First-principles data

r²SCAN+rVV10 predicts that In-Zn-Hf-O glass (cation ratio In:Zn:Hf = 66:28:6) (remark: a learned potential made the glass) has a mass density (ρ) of 6.840 g/cm³, a Young's modulus of 108 GPa, a mean coordination of the cations of 5.32, an average distance between bonded atoms of 2.119 Å and an energy of formation from the elements of -1.86 eV per atom. r²SCAN+rVV10 gives Al-Si-Hf-O glass (cation ratio Al:Si:Hf = 64:24:12) (remark: a learned potential made the glass) a mass density (ρ) of 3.900 g/cm³, a Young's modulus of 133 GPa, a mean coordination of the cations of 4.65, an average distance between bonded atoms of 1.819 Å and an energy of formation from the elements of -3.19 eV per atom.